Al1 Cu2 O7 Sr2 Y1 [Ima2]
functional: r2SCAN meta-GGA
mean Cu spin magnetic moment including the spin polarization it induces: 0.63 μB

Ce1 In1 Ni5 [P6_3/mmc]
functional: r2SCAN meta-GGA
atomic volume: 14 Å3/atom